HSE06 on r²SCAN+rVV10 geometries run on P21/c HfO2 with 6.25% of the cations replaced by Ba and 6.25% by W, cell and ions relaxed to zero stress, single Hf28Ba2W2O64 SQS cell (remark: not checked against measurements) finished: highest filled level relative to the polar Pca21 phase's (aligned at the anions) = -0.03 eV, lowest empty level relative to the polar Pca21 phase's (aligned at the anions) = 0.17 eV
HSE06 on r²SCAN+rVV10 geometries run on antipolar Pbca phase of Hf0.75Zr0.25O2 with Sc substituted on 6.25% of the cation sites and 1.56% of the O sites vacant for charge compensation, cell and ions relaxed to zero stress, single Hf23Zr7Sc2O63 SQS cell (remark: not checked against measurements) finished: highest filled level relative to the polar Pca21 phase's (aligned at the anions) = -0.10 eV, lowest empty level relative to the polar Pca21 phase's (aligned at the anions) = -0.02 eV
HSE06 on r²SCAN+rVV10 geometries run on P42/nmc tetragonal Hf0.75Zr0.25O2 containing 6.25% germanium on the metal sites, cell and ions relaxed to zero stress, single Hf23Zr7Ge2O64 SQS cell (remark: not checked against measurements) finished: highest filled level relative to the polar Pca21 phase's (aligned at the anions) = -0.07 eV, lowest empty level relative to the polar Pca21 phase's (aligned at the anions) = 0.32 eV
HSE06 on r²SCAN+rVV10 geometries run on tetragonal (P42/nmc) phase of HfO2 doped with Na on 6.25% of cation sites, with 4.69% of the O sites vacant for charge compensation, cell and ions relaxed to zero stress, single Hf30Na2O61 SQS cell (remark: not checked against measurements; the tetragonal cell is distorted, and is tetragonal only on average) finished: highest filled level relative to the polar Pca21 phase's (aligned at the anions) = -0.08 eV, lowest empty level relative to the polar Pca21 phase's (aligned at the anions) = 0.38 eV